According to r²SCAN, the (11-20) face of intermetallic ZrNbGa (P63/mmc, no. 194) has a surface energy per unit area of 2.02 J m-2. At the r²SCAN+rVV10 level, the (105) face of magnesium cadmium tin phosphide MgCdSn2P4 (I-4, no. 82) (remark: may be polar) shows a surface energy per unit area of 1.02 J m-2. According to r²SCAN+rVV10, the (10-10) face of nickel beryllium silicide Ni3Be2Si (P-3m1, no. 164) (spin polarization neglected) has a surface energy per unit area of 2.39 J m-2. According to r²SCAN+rVV10, the (100) face of AgCu2AsTe4 (I-4, no. 82) has a surface energy per unit area of 0.37 J m-2.